Computed values

crystal & case & functional & remark & substitution energy ΔE_sub (Al source: solid Al, Co sink: bulk ferromagnetic Co) [eV] & solute segregation energy (zero at the corresponding site 3.8 Å deep, negative where this site is more stable) [eV] \\
\hline
Al in place of one Co atom 0.7 Å below the Si-terminated CoSi2(111) surface & Al relaxes off the site & r2SCAN+rVV10 on rescaled rev-vdW-DF2 geometries & the same calculation in rev-vdW-DF2 missed its lab check on pure metals; the thin clean slab is slightly more stable with its upper planes slid & 0.97 & -1.37 \\